Simulation summary

Crystal	Space group	Theory	Result	measured
TlYS<sub>2</sub>	R-3m	DFT (PBE)	calculated minimum direct band gap 2.52 eV	-
MoB2O6	I41	DFT (PBE)	calculated minimum direct band gap 4.09 eV	-
K<sub>6</sub>Mg<sub>5</sub>(CO<sub>3</sub>)<sub>8</sub>	R-3m	r2SCAN+rVV10	calculated minimum direct band gap 4.49 eV	-
elpasolite Rb<sub>2</sub>NaInF<sub>6</sub>	-	hybrid DFT (HSE06)	calculated minimum direct band gap 7.80 eV	-
CuCN	R3m	hybrid DFT (HSE06)	calculated minimum direct band gap 4.83 eV; ρ<sub>calc</sub> 2.15 g/cm3; energy above the lowest-energy combination of other phases 321 meV per atom	CuCN (monoclinic): density 2.92 g/cm³
TlLaSe2	P63/mmc	HSEsol	calculated minimum direct band gap 2.55 eV; ρ<sub>calc</sub> 6.59 g/cm3; energy above the lowest-energy combination of other phases 58 meV per atom	-
Ba<sub>2</sub>NF	I4<sub>1</sub>/amd	hybrid DFT (HSE06)	calculated minimum direct band gap 1.21 eV	-
Bi<sub>2</sub>Be<sub>2</sub>O<sub>5</sub>	C2/c	hybrid DFT (HSE06)	calculated minimum direct band gap 3.81 eV; ρ<sub>calc</sub> 8.12 g/cm3; energy above the lowest-energy combination of other phases 112 meV per atom	-
Ca<sub>2</sub>BeN<sub>2</sub>	Ibam	hybrid DFT (HSE06)	calculated minimum direct band gap 2.75 eV	-
HfOBr<sub>2</sub>	P6<sub>3</sub>/mmc	hybrid DFT (HSE06)	calculated minimum direct band gap 3.48 eV	-
half-Heusler LaPdBi	-	hybrid DFT (HSE06)	calculated minimum direct band gap 0.96 eV	-
PSeS	Fdd2	hybrid DFT (HSE06)	calculated minimum direct band gap 2.20 eV	-